Calculated properties

Crystal, Symmetry, Functional, Mean density of states in a window of roughly ±0.2 eV centred on E_F [states/eV per atom]
GeSi3Ta2Zr2, Pm, PBE, 0.450